{"formula": "bare RuAl(110)", "case": "surface Ru atom (bonded to 6 Al and 4 Ru, and to Cl of the adsorbate; 0.1 Å above the adsorbate-free surface's top heavy atom; one of 3 alike) beside intact adsorbed MoOCl4, coverage 1.00 per nm²", "xc": "r2SCAN ΔSCF on r2SCAN+rVV10 geometries", "remark": "its lab check passed, but had no case like this; its calibration, in a metal, may not carry over; at best metastable, as a reacted form is lower", "Ru 3d5/2 binding energy (referenced to the Fermi level, calibrated to one measured line) [eV]": 278.73}
{"formula": "uncovered (0001) face of ruthenium", "case": "surface Ru atom (bonded to 9 Ru, and to C and Al of the adsorbate; 0.1 Å above the adsorbate-free surface's top heavy atom; one of 2 alike) beside the adsorbed product of the step AlMe3 → AlMe2* + Me*, surface coverage 0.99 nm⁻²", "xc": "r2SCAN ΔSCF on r2SCAN+rVV10 geometries", "remark": "its lab check passed, but had no case like this; the product may have lower forms", "Ru 3d5/2 binding energy (referenced to the Fermi level, calibrated to one measured line) [eV]": 279.73, "Ru 3d5/2 BE shift from the substrate signal [eV]": -0.26, "Ru 3d5/2 initial-state shift vs. the substrate line [eV]": -0.27, "screening component of the substrate-referenced ruthenium 3d5/2 binding-energy shift [eV]": 0.01}